DFT results

crystal & method & remark & result \\
\hline
P-3m1 PtSe2(0001) on Fm-3m CaTe(100) & r²SCAN+rVV10 with HSE06 band edges & this method failed a lab check: a barrier's change between two metals on one substrate & Schottky barrier height for electrons 1.83 eV; Schottky barrier height for holes 0.192 eV \\
bcc V(110) on top of tetragonal Ba$_{2}$SnO$_{4}$(001), lattice match 2 & r²SCAN+rVV10 & - & minimum distance across the interface d$_{min}$ 1.84 angstrom; interfacial dipole shift 4.06 eV \\
ML MoS$_{2}$ in contact with Cu(110) & r²SCAN+rVV10 with HSE06 band edges & this method failed a lab check: a barrier's change between two contacts, against spectra & Schottky barrier height for electrons 0.491 eV; Schottky barrier height for holes 1.59 eV \\
Pnma CaMnO3(100) on P21/m ZrS3(001) & r²SCAN+rVV10 with HSE06 band edges & - & E$_{v}$(CaMnO$_{3}$) - E$_{v}$(ZrS$_{3}$) -0.664 eV; E$_{c}$(CaMnO$_{3}$) - E$_{c}$(ZrS$_{3}$) -0.720 eV \\
L12 ScRh$_{3}$(100) on top of α-Nd$_{2}$S$_{3}$(100) & r²SCAN+rVV10 & - & minimum distance across the interface d$_{min}$ 2.24 angstrom; interfacial dipole shift 0.245 eV \\
monoclinic PbTi$_{3}$O$_{7}$(001) with a tetragonal AgAuF$_{4}$(112) overlayer & r²SCAN+rVV10 with HSE06 band edges & - & E$_{v}$(AgAuF$_{4}$) - E$_{v}$(PbTi$_{3}$O$_{7}$) -0.872 eV; E$_{c}$(AgAuF$_{4}$) - E$_{c}$(PbTi$_{3}$O$_{7}$) -1.86 eV \\
Fm-3m CaS(100) on F-43m GaAs(100) & r²SCAN+rVV10 with HSE06 band edges & - & E$_{v}$(CaS) - E$_{v}$(GaAs) -1.95 eV; E$_{c}$(CaS) - E$_{c}$(GaAs) 0.139 eV \\
cubic TiC(100) on top of orthorhombic Rb$_{2}$S$_{3}$(110) & r²SCAN+rVV10 & this method failed a lab check: work of separation & work of interfacial separation 0.506 J/m^2 \\
Fd-3m Ge(110) on Pm-3m UO3(110) & r²SCAN+rVV10 & - & work of interfacial separation 1.14 J/m^2; minimum distance across the interface d$_{min}$ 1.87 angstrom; interfacial dipole shift -0.512 eV \\
interface between Cu(001) and Ta-terminated tungsten carbide-structured TaN(10−12) & r²SCAN+rVV10 & - & work of separation (WoS) 3.81 J/m^2; W$_{ad}$ (capped at 2γ_metal) 3.81 J/m^2; Young's contact angle 27.8 °; interface spacing 1.78 angstrom \\
cubic NaCl(110) on top of hexagonal MoTe$_{2}$(0001) & r²SCAN+rVV10 & - & work of interfacial separation 0.244 J/m^2; minimum distance across the interface d$_{min}$ 3.39 angstrom; interfacial dipole shift 0.196 eV \\
F-43m TmNiSb(110) on Fd-3m Ge(110), fit 2 & r²SCAN+rVV10 & - & work of interfacial separation 1.80 J/m^2; minimum distance across the interface d$_{min}$ 2.34 angstrom; interfacial dipole shift -0.921 eV \\